Within r2SCAN, H$_\text{i}$-F$_\text{O}$ in wurtzite BeO (charge -2, Cs symmetry, local vibrational mode: the 3rd highest of 3) is found to have a harmonic wavenumber of 1656 cm⁻¹, a harmonic mode frequency ω (104-site supercell, Brillouin zone sampled at one point) of 1643 cm⁻¹ and a harmonic vibrational frequency of the deuterated defect (H → D) of 1204 cm⁻¹. Within r²SCAN+rVV10, the band of the symmetric Ga-C stretch of CH3 bonded to Ga (mixed with the Ga-O stretch of O bonded to Ga and Si; motion of the slab's own bonds; 2 modes per cell) at the reacting site after the step O-SiMe3* + GaMe3 → O-GaMe2* + SiMe4 (earlier: SiMe3(NMe2) binds at O-H and loses NMe2 as HNMe2) on low-cristobalite SiO$_2$(101) (single-silanol coverage: 4.9 nm⁻²) (1.6 nm² cell) (remark: such values missed their lab check in r2SCAN+rVV10; the product may have lower forms; less sure, as it couples to atoms that were held) is found to have an intensity-weighted mean harmonic frequency of 552 cm⁻¹ and a ν̃_harm with H replaced by ²H of 519 cm⁻¹. A loss peak (mostly the bend of OH bonded to Ga and In) in the infrared difference spectrum (after less before, reacting groups only, field normal to the surface, 20 cm-1 line width) of the step O-AlCl2* + H2O → O-AlCl(OH)* + HCl (earlier: AlCl3 monomer binds at O-H and loses Cl as HCl) on amorphous InGaZnO4 with 6.9 OH per nm² (1.2 nm² cell) was studied in r²SCAN+rVV10 (remark: such values missed their lab check in r2SCAN+rVV10; one small patch, and a learned potential made the glass; noisy force constants; the product may have lower forms), where its harmonic wavenumber equals 1089 cm⁻¹. Within RPBE at r²SCAN's lattice, Mn$_\text{Ga}$-Li$_\text{Ga}$ in GaN (charge -1, Cs symmetry, local vibrational mode: the 3rd highest of 7, mostly of atoms other than the defect's Li, in a phonon gap) (remark: its lab check passed, but had no case like this) is found to have a harmonic wavenumber of 500 cm⁻¹. P$_\text{In}$-Cd$_\text{In}$ in InP (charge +1, Cs symmetry, local vibrational mode: the 3rd highest of 9 found about its light atoms) was studied in RPBE at r²SCAN's lattice (remark: further local modes may be missing), where its harmonic mode frequency ω (64-site supercell, Brillouin zone sampled at one point) equals 377 cm⁻¹. The band of the Ge-H stretch of GeH bonded to three Ge (one mode per cell) at the reacting site after the step SiH4(g) → SiH3* + H* (at the two atoms of one dimer (bare Ge and bare Ge)) on otherwise Cl-passivated Ge(001)-(2×1) surface (2.6 nm² cell) was studied in PBEsol (remark: the product may have lower forms), where its harmonic wavenumber equals 2036 cm⁻¹. The band of the C-O stretch of CO bonded to Ru (one mode per cell) at the reacting site after the step CoCp(CO)2 → Co(C5H5)(CO)* + CO* on Ru(0001) with no preadsorbed species (1.0 nm² cell) was studied in r²SCAN+rVV10 (remark: such values missed their lab check in r2SCAN+rVV10; the product may have lower forms), where its harmonic wavenumber equals 1986 cm⁻¹ and its ν̃_harm with H replaced by ²H equals 1986 cm⁻¹. Within r²SCAN+rVV10, the band of the bend of OH bonded to Si (mixed with the Si-O stretch of OH bonded to Si; one mode per cell) at the reacting site after the step H2O(g) → OH* + H* (at the two atoms of one dimer (bare Si and bare Ge)) on bare silicon (001) surface with a 2×1 reconstruction (2.4 nm² cell) (remark: the product may have lower forms) is found to have a harmonic wavenumber of 801 cm⁻¹ and a ν̃_harm with H replaced by ²H of 629 cm⁻¹. Within r2SCAN, N$_\text{Se}$-Cl$_\text{Se}$ in 2H-WSe$_2$ (space group P6$_3$/mmc, hexagonal) (2H polytype, at the measured lattice, charge 0, C3v symmetry, local vibrational mode: the highest of 3, 2-fold degenerate) is found to have a harmonic wavenumber of 613 cm⁻¹, a harmonic vibrational wavenumber (fewer displacements, as in the comparison of functionals) of 616 cm⁻¹ and a harmonic wavenumber after ¹⁴N → ¹⁵N isotopic substitution at the defect N atom of 593 cm⁻¹. C on Si's site next to a vacancy of Si in 3C-SiC (space group F-43m) (3C polytype, charge -1, Cs symmetry, local vibrational mode: the 3rd highest of 3, mostly of atoms other than the defect's C, in a phonon gap) was studied in PBEsol at r²SCAN's lattice (remark: its lab check passed, but had no case like this), where its harmonic wavenumber equals 681 cm⁻¹. Within rev-vdW-DF2, the band of the O-H stretch of weakly hydrogen-bonded OH bonded to two Hf (the higher in wavenumber of 2 such; 2 modes per cell) at the reacting site before the step O-H* + O-HfCl3* → (O)2HfCl2* + HCl (earlier: HfCl4 binds at O-H and loses Cl as HCl) on OH-terminated amorphous HfO$_2$ (6.7 OH nm⁻²) (1.2 nm² cell) (remark: such values missed their lab check in r2SCAN+rVV10; one small patch, and a learned potential made the glass) is found to have an intensity-weighted mean harmonic frequency of 3614 cm⁻¹. Within rev-vdW-DF2, the band of the Ru-O stretch of O bonded to two Ir and Ru (one mode per cell) at the reacting site after the step RuCp2 → Ru(C5H5)* + C5H5* on iridium(111) carrying a quarter monolayer of oxygen in fcc hollows, (2×2) (1.0 nm² cell) (remark: such values missed their lab check in r2SCAN+rVV10; the product may have lower forms) is found to have a harmonic wavenumber of 493 cm⁻¹. Within HSE06 at r²SCAN's lattice, Si$_\text{B}$-C$_\text{As}$ in cubic BAs (charge 0, C3v symmetry, local vibrational mode: the 2nd highest of 9, 2-fold degenerate) (remark: may lie within the host's longitudinal optical band) is found to have a harmonic mode frequency ω (64-site supercell, Brillouin zone sampled at one point) of 794 cm⁻¹. Within r²SCAN+rVV10, the band of the bend of OH bonded to two Al and Hf (the lower in wavenumber of 2 such; 2 modes per cell) at the reacting site before the step O-H* + O-Hf(OH)3* → (O)2Hf(OH)2* + H2O (earlier: HfCl4 binds at O-H and loses Cl as HCl, then H2O replaces the grafted group's Cl with OH, releasing HCl (three times)) on hydroxylated α-Al$_2$O$_3$(0001) slab bearing 15.3 bridging OH per square nanometer of surface (1.4 nm² cell) (remark: such values missed their lab check in r2SCAN+rVV10; less sure, as it couples to atoms that were held) is found to have an intensity-weighted mean harmonic frequency of 866 cm⁻¹ and a ν̃_harm with H replaced by ²H of 686 cm⁻¹. H$_\text{i}$-V$_\text{Ge}$ in alpha-quartz GeO$_2$ (charge -3, C1 symmetry, local vibrational mode: the 3rd highest of 3, mostly of atoms other than the defect's H, in a phonon gap) was studied in RPBE at r²SCAN's lattice (remark: its lab check passed, but had no case like this), where its harmonic mode frequency ω (72-site supercell, Brillouin zone sampled at one point) equals 760 cm⁻¹. Within r²SCAN+rVV10, the band of the antisymmetric N-H stretch of hydrogen-bonded NH2 bonded to Si (one mode per cell) at the reacting site after the step N-H* + Hf(NMe2)4 → N-Hf(NMe2)3* + HNMe2 on a-Si$_3$N$_4$ with 4.3 NH$_2$ sites/nm² and 4.3 NH sites/nm² (1.2 nm² cell) (remark: such values missed their lab check in r2SCAN+rVV10; one small patch, and a learned potential made the glass; the product may have lower forms) is found to have a harmonic wavenumber of 3632 cm⁻¹ and a ν̃_harm with H replaced by ²H of 2681 cm⁻¹. The band of the rock of CH3 bonded to Si (mixed with the rock of CH3 bonded to Mo and Si; the higher in wavenumber of 2 such; one mode per cell) at the reacting site after the step SiMe3(NMe2) → SiMe3* + NMe2* on Mo(110) with no preadsorbed species (1.1 nm² cell) was studied in PBEsol (remark: such values missed their lab check in r2SCAN+rVV10; the product may have lower forms), where its harmonic wavenumber equals 790 cm⁻¹. Within HSE06 at r²SCAN's lattice, Al on Si's site next to P on Si's site in ZrSiO4 (space group I41/amd) (charge 0, Cs symmetry, local vibrational mode: the only one) (remark: its lab check passed, but had no case like this; may lie within the host's longitudinal optical band) is found to have a harmonic wavenumber of 1141 cm⁻¹. Within PBEsol at r²SCAN's lattice, V$_\text{O}$-Al$_\text{Y}$ in cubic Y$_2$O$_3$ (space group Ia$\bar{3}$, cubic) (charge -2, C1 symmetry, local vibrational mode: the highest of 2, mainly a stretch of O-Al) (remark: its lab check passed, but had no case like this; may lie within the host's longitudinal optical band) is found to have a harmonic wavenumber of 618 cm⁻¹. Within PBEsol, the band of the antisymmetric Ti-N stretch of N bonded to Hf and five Ti (one mode per cell) at the reacting site after the step HfCl4 → HfCl3* + Cl* on bare TiN(100) surface (1.2 nm² cell) (remark: such values missed their lab check in r2SCAN+rVV10; the product may have lower forms) is found to have a harmonic wavenumber of 479 cm⁻¹. N on O's site next to Sr on La's site in rhombohedral LaAlO3 (space group R-3c) (charge +2, C1 symmetry, local vibrational mode: the 3rd highest of 3 found about its light atoms) was studied in RPBE at r²SCAN's lattice (remark: its lab check passed, but had no case like this; may lie within the host's longitudinal optical band), where its harmonic wavenumber equals 762 cm⁻¹. Interstitial B in BN (space group F-43m) (charge +1, D2d symmetry, local vibrational mode: the highest of 2, mainly a stretch of B-B) was studied in RPBE at r²SCAN's lattice, where its harmonic wavenumber equals 1690 cm⁻¹. Within PBEsol, the band of the bend of OH bonded to three La (the higher in wavenumber of 2 such; one mode per cell) at the reacting site before the step O-H* + SiMe3(NMe2) → O-SiMe3* + HNMe2 on hydroxyl-covered (0001) facet of hexagonal-phase La$_2$O$_3$ (10.0 OH/nm²) (1.2 nm² cell) (remark: such values missed their lab check in r2SCAN+rVV10; one of several forms of this termination) is found to have a harmonic wavenumber of 512 cm⁻¹. Within r2SCAN, H$_\text{i}$-Na$_\text{Cu}$ in cuprite Cu$_2$O (charge +1, C1 symmetry, local vibrational mode: the 2nd highest of 6, a bend or wag of H across its bond to O) (remark: the structure may be metastable in r2SCAN) is found to have a harmonic wavenumber of 846 cm⁻¹.